crystal & functional & remark & result \\
\hline
Pm-3n V3Sb(111) on Fm-3m HgF2(111) & r2SCAN+rVV10 & - & shortest interatomic distance across the interface 1.84 Å; dipole-induced potential shift at the interface -1.87 eV \\
P63/mmc Zn(10-10) on R-3 ZnPdF6(01-12) & r2SCAN+rVV10 & this method failed a lab check: work of separation & separation work 2.84 J/m² \\
hafnium oxide (100) (Pca2$_1$) on a copper (100) (Fm$\bar{3}$m) substrate & r2SCAN+rVV10 & an idealized interface; this method failed its lab check & relaxed-ion inverse interface capacitance 0.7 m²/F; ΔEOT in the static (relaxed-ion) limit 0.2 Å \\
thorium oxytelluride (001) (P4/nmm) on an Ag$_2$BaGeS$_4$ (001) (I$\bar{4}$2m) substrate & r2SCAN+rVV10 & - & separation work 0.28 J/m²; shortest interatomic distance across the interface 3.13 Å; dipole-induced potential shift at the interface -0.15 eV \\
lanthanum oxide (110) (Ia$\bar{3}$)/barium stannate (110) (Pm$\bar{3}$m) heterostructure & r2SCAN+rVV10 with HSE06 band edges & - & valence band discontinuity ΔE$_v$ (positive if higher in La$_2$O$_3$) 1.28 eV; conduction band discontinuity ΔE$_c$ (positive if higher in La$_2$O$_3$) 3.61 eV \\
I4/mcm CuAl2(110) on P3221 SiO2(01-11) & r2SCAN+rVV10 & this method failed a lab check: work of separation & separation work 1.13 J/m² \\
ditantalum boride/3C-SiC (100) stack & r2SCAN with HSE06 band edges & this method failed its lab check & n-type Schottky barrier height 0.46 eV; p-type Schottky barrier height 1.77 eV \\
a-HfO$_2$–Mg$_3$Nb interface & r2SCAN with HSE06 band edges & a learned potential made the glass; doubtful & p-type Schottky barrier height 4.575 eV \\
HZO (001) (P2$_1$) on a niobium (100) (Im$\bar{3}$m) substrate & r2SCAN+rVV10 & an idealized interface; this method failed its lab check & inverse interface capacitance (electronic response only) -2.1 m²/F; interface contribution to EOT (frozen ions) -0.7 Å \\
Si$_3$Ge (210) (P$\bar{4}$m2) [diamond structure (310)]/germanium monosulfide (100) (Pnma) heterostructure & r2SCAN+rVV10 with HSE06 band edges & - & valence band discontinuity ΔE$_v$ (positive if higher in Si$_3$Ge) 0.48 eV; conduction band discontinuity ΔE$_c$ (positive if higher in Si$_3$Ge) -0.38 eV \\
zinc monoarsenide (010) (Pbca) on an InGaSb$_2$ (100) (P$\bar{4}$m2) [zincblende (110)] substrate & r2SCAN+rVV10 & - & separation work 0.73 J/m²; shortest interatomic distance across the interface 2.40 Å; dipole-induced potential shift at the interface -0.07 eV \\
calcium hydroxide (0001) (P$\bar{3}$m1) on a rhodium (111) (Fm$\bar{3}$m) substrate & r2SCAN+rVV10 & an idealized interface; this method failed its lab check & inverse interface capacitance (electronic response only) -0.8 m²/F; interface contribution to EOT (frozen ions) -0.3 Å \\
P4mm PbTiO3(100) on P-4m2 CdZnTe2(001) [zincblende (100)] & r2SCAN+rVV10 with HSE06 band edges & - & valence band discontinuity ΔE$_v$ (positive if higher in PbTiO$_3$) -1.98 eV; conduction band discontinuity ΔE$_c$ (positive if higher in PbTiO$_3$) -0.65 eV \\
film of platinum (001) on tin monoxide (001) (litharge structure) & r2SCAN+rVV10 with HSE06 band edges & - & n-type Schottky barrier height 0.18 eV \\
F-43m Li2AgSb(110) on Pm-3m KZnF3(110) & r2SCAN+rVV10 with HSE06 band edges & - & valence band discontinuity ΔE$_v$ (positive if higher in Li$_2$AgSb) 5.71 eV; conduction band discontinuity ΔE$_c$ (positive if higher in Li$_2$AgSb) 0.00 eV \\
a-In$_{0.9}$Hf$_{0.1}$O$_{1.55}$ on 4H-SiC & r²SCAN & a learned potential made the glass & density ρ of the insulating film 6.867 g/cc; gate dielectric optical permittivity ε$_{opt}$ 4.337 \\